Calculated properties

gaseous GaMe2Br, name: bromodimethylgallium by ωB97X-D3(BJ) => ZPVE 1.985 eV
gaseous WF2Cl⁻, triplet, anion of: chlorodifluorotungsten by ωB97X-D3(BJ) => ZPVE 0.119 eV
gaseous Ga(tBu)2⁺, singlet, cation of: bis(tert-butyl)gallium by ωB97X-D3(BJ) => ZPVE 6.615 eV
gaseous BiBr3⁻, doublet, anion of: bismuth tribromide by ωB97X-D3(BJ) => ZPVE 0.037 eV
gaseous InBr3⁺, doublet, cation of: indium tribromide by ωB97X-D3(BJ) => ZPVE 0.062 eV
gaseous WSCl2⁻, doublet, anion of: dichlorosulfidotungsten by ωB97X-D3(BJ) (remark: a ground state's spin is unsure) => ZPVE 0.097 eV
gaseous ClNO2, name: nitryl chloride by ωB97X-D3(BJ) => ZPVE 0.347 eV
gaseous Zr(O)H2⁻, doublet, anion of: dihydridooxozirconium by ωB97X-D3(BJ) => ZPVE 0.313 eV
gaseous In(MeCp), name: (methylcyclopentadienyl)indium by ωB97X-D3(BJ) => ZPVE 3.028 eV
gaseous SiF3(dmae), name: (2-dimethylaminoethoxy)trifluorosilane by ωB97X-D3(BJ) => ZPVE 4.305 eV
gaseous CHCl2I, name: dichloroiodomethane by ωB97X-D3(BJ) => ZPVE 0.529 eV, minimum harmonic frequency ω_min 192 1/cm, highest harmonic vibrational frequency 3208 1/cm
gaseous Zr(OEt)⁻, triplet, anion of: ethoxozirconium by ωB97X-D3(BJ) => ZPVE 1.878 eV